Computed values

| crystal | space group | theory | remark | result |
|---|---|---|---|---|
| Sr2RhTaO6 | I4/m | r²SCAN | has imaginary modes | electronic dielectric constant 5.65; refraction index 2.38; n_max − n_min 0.004; reflectance R (hν < E_g) 0.166; electronic dipole polarizability 18.2 Å³ per formula unit; max. polar LO freq. 771 cm⁻¹ |
| C8H20Br2CoO6 | P-1 | HSE06 | - | electronic dielectric constant 2.55; refraction index 1.60; n_max − n_min 0.041; reflectance R (hν < E_g) 0.053; electronic dipole polarizability 28.0 Å³ per formula unit |
| TlSbP2S6 | P21 | r²SCAN and r²SCAN+rVV10 | - | electronic dielectric constant 6.62; ionic part of the relative permittivity 10.5; refraction index 2.57; n_max − n_min 0.191; reflectance R (hν < E_g) 0.194; electronic dipole polarizability 37.7 Å³ per formula unit |
| La3AlVSe7 | P6_3 | HSE06 | - | electronic dielectric constant 6.99; refraction index 2.64; n_max − n_min 0.007; reflectance R (hν < E_g) 0.203; electronic dipole polarizability 48.6 Å³ per formula unit |